crystal; system; method; remark; thermodynamic energy threshold E_thr at 0 K [eV]
Cl⁻ + MoOF⁺ ion-pair channel of gas-phase MoOFCl under electron impact; -; B2GP-PLYP-D3(BJ)//ωB97X-D3(BJ); not checked against measurements; 9.28
the gas-phase dissociative electron attachment e⁻ + TiCl2(NEtMe) → TiCl2 + NEtMe⁻; -; ωB97M-V//ωB97X-D3(BJ); not checked against measurements; 2.74
the gas-phase dissociative ionization e⁻ + ReMe4 → ReMe3⁺ + CH3 + 2 e⁻; -; r2SCAN-D4//ωB97X-D3(BJ); not checked against measurements; 8.91
Br⁻ + ReBr4⁺ ion-pair channel of gas-phase ReBr5 under electron impact; -; ωB97M-V//ωB97X-D3(BJ); not checked against measurements; 6.62
gas-phase dissociative electron attachment e⁻ + PHMe → PMe⁻ + H; -; CCSD(T)//ωB97X-D3(BJ); not checked against measurements; 2.57
gas-phase dissociative electron attachment e⁻ + Ir(acac)(chd) → Ir(acac)⁻ + chd; acac: acetylacetonato, chd: 1,3-cyclohexadiene; PBE0-D3(BJ)//ωB97X-D3(BJ); "not checked against measurements; a ground state's spin is unsure"; 3.70
gas-phase dissociative ionization e⁻ + Mo(vinyl)F5 → Mo(vinyl)F4 + F⁺ + 2 e⁻; -; ωB97M-V//ωB97X-D3(BJ); not checked against measurements; 20.42
dissociative attachment of a free electron to ZnHBr (gas phase, products ZnH⁻ and Br); -; B2GP-PLYP-D3(BJ)//ωB97X-D3(BJ); not checked against measurements; 3.31
dissociative electron ionisation of an isolated ReBr4 molecule giving neutral ReBr3, Br⁺ and 2 outgoing electrons; -; ωB97M-V//ωB97X-D3(BJ); not checked against measurements; 14.25
gas-phase dissociative electron attachment e⁻ + W(NtBu)2 → W(NtBu) + NtBu⁻; -; r2SCAN-D4//ωB97X-D3(BJ); not checked against measurements; 5.23
dissociation of an isolated SiHClBrI molecule into SiClBrI and H⁻ upon capture of a free electron; -; B2GP-PLYP-D3(BJ)//ωB97X-D3(BJ); not checked against measurements; 3.09
dissociative attachment of a free electron to MgFCl (gas phase, products MgF⁻ and Cl); -; B2GP-PLYP-D3(BJ)//ωB97X-D3(BJ); not checked against measurements; 3.38